Compound  Space group  Case  Theory  Remark  Result
RuAl  Pm3̄m  Hᵢ migration  r2SCAN+rVV10 on rescaled r2SCAN geometries  not checked against measurements  migration energy for three-dimensional diffusion excluding zero-point energy 0.19 eV; activation energy for three-dimensional migration including r2SCAN zero-point energy 0.13 eV
Sr-substituted polar orthorhombic HfO₂ with Sr on 3.12% of cation sites and 1.56% of the O sites vacant to compensate it  -  (111) film at +2% biaxial strain, one quasi-random Hf31SrO63 cell, uniform polarization reversal with the polar and spacer layers swapping roles  r2SCAN+rVV10  not checked against measurements  energy of the switched state relative to the initial state, with the dopant sites unchanged 12.1 meV per formula unit; spontaneous polarization Ps (half the switched charge along c) 45.2 μC cm⁻²; spontaneous polarization in the film thickness direction 25.7 μC cm⁻²
gas-phase dissociation BCl2(OEt) → BCl(OEt) + Cl  -  -  r2SCAN-D4//ωB97X-D3(BJ)  not checked against measurements  bond dissociation energy D_0 5.02 eV
bare tungsten(110)  -  reaction [S]* + AlMe2(OiPr) → Me* + [S]AlMe(OiPr)* (AlMe2(OiPr) = isopropoxodimethylaluminium) at a full inhibitor layer of butanethiol (bound by BuSH → C4H9* + S* + ½ H2; 2.7 per nm²), 1.48 nm² cell  optB88-vdW//r2SCAN+rVV10  not checked against measurements; the separated products may be too high  ΔE_rxn (separated reactants → separated products) 3.86 eV